DFT results

MgNi₄Sc (F-43m, cubic); PBEsol+DMFT; largest lasting moment of a d shell in the paramagnet 0.098 μB; largest instantaneous moment of a d shell 0.989 μB; mass enhancement of the quasiparticles 1.494
BaSiSr (Pnma, orthorhombic); r2SCAN (remark: without LO-TO splitting); top optical phonon 223 cm⁻¹
AlAu₂GaO₄ (Pmma, orthorhombic); SG4; theoretical smallest direct gap 0.333 eV
NiRh₂Ti (P4/mmm, tetragonal); SevenNet-l3i5 (machine-learned potential); energy of formation -0.62 eV per atom
Rb2Na2ZrS3Se (P1); DD-r²SCANH; theoretical smallest direct gap 5.443 eV
Cl₄CuIn₂ (C2/m, monoclinic); r²SCAN+rVV10; energy of formation -0.94 eV per atom
NbV₂Zn₃ (C2/m, monoclinic); PET-OMAD-S (machine-learned potential) (remark: without LO-TO splitting); top optical phonon 273 cm⁻¹
GeMoO₂ (C2/m, monoclinic), under biaxial strain of -2% in the (010) plane; HSE06 (remark: doubtful); energy relative to the unstrained cell 9.163 meV/atom